Simulation summary

Crystal  Space group  Functional  Formation energy per atom [eV per atom]
SrCa$_5$Pd$_6$  Immm  r²SCAN  -0.63
MnSb$_3$(PO$_4$)$_6$  P1  r2SCAN+U  -2.17